Computed values

## KTlPbSe2 in C2/m
r2SCAN shifted to the HSE06 gap+SOC results
calculated onset above band gap: 0.23 eV
onset of direct absorption at 10 per μm: 1.77 eV
direct absorption at 589 nm: 23 per μm
efficiency of an ideal solar cell 0.5 μm thick by direct absorption: 25.4 %

## ZnGa$_{2}$Te$_{3}$S in P1
r2SCAN+rVV10 shifted to the HSE06 gap results
calculated onset above band gap: 0.28 eV
onset of direct absorption at 10 per μm: 2.71 eV
direct absorption at 589 nm: 0.17 per μm
efficiency of an ideal solar cell 0.5 μm thick by direct absorption: 16.2 %

## Li3Ni4O8 in C2/m
r2SCAN+U shifted to the HSE06 gap results
calculated onset above band gap: 0.46 eV
onset of direct absorption at 10 per μm: 2.32 eV
direct absorption at 589 nm: 0.00 per μm
efficiency of an ideal solar cell 0.5 μm thick by direct absorption: 13.2 %

## Ag$_{2}$PbF$_{6}$ in P-1
r2SCAN+rVV10 shifted to the HSE06 gap results
calculated onset above band gap: 0.11 eV
onset of direct absorption at 10 per μm: 2.47 eV
direct absorption at 589 nm: 0.00 per μm
efficiency of an ideal solar cell 0.5 μm thick by direct absorption: 12.8 %